Simulation summary

formula	system	method	remark	activation energy for molecular desorption from the Arrhenius equation at 250 °C [eV]	log₁₀ of the Arrhenius prefactor for desorption of the intact molecule, in s⁻¹, at 250 °C	log10 k_des (k_des in s⁻¹) for desorption of the intact molecule at 150 °C	log10 k_des (k_des in s⁻¹) for desorption of the intact molecule at 250 °C	log10 k_des (k_des in s⁻¹) for desorption of the intact molecule at 350 °C
clean ruthenium (0001) surface	HfCl4 adsorbed on a full inhibitor layer of aniline (bound by aniline → C6H6N* + ½ H2; 1.9 per nm²), slab cell with a surface area of 1.57 nm²	transition-state theory on r²SCAN+rVV10	not checked against measurements; with estimated vibrations	3.27	17.6	-21.3	-13.9	-8.8